Calculated properties

Formula	Symmetry	Method	Result
sodium peroxide	Cmce	HSE06	calculated band gap 4.5 eV
ScHI$_2$	R3m	r2SCAN+D4	energy of formation -1.1 eV per atom